Q: What does r2SCAN+rVV10 give for the band of the symmetric Mo-Cl stretch of Cl bonded to Mo (one mode per cell) at the reacting site after the step O-H* + MoCl5 → O-MoCl4* + HCl on hydroxylated (101) face of α-cristobalite SiO2 with 4.9 OH nm⁻² present as single silanols (1.6 nm² cell) (remark: not checked against measurements; the product may have lower forms; less sure, as it couples to atoms that were held)?
A: The infrared intensity per cell for polarization perpendicular to the surface is 15 km/mol.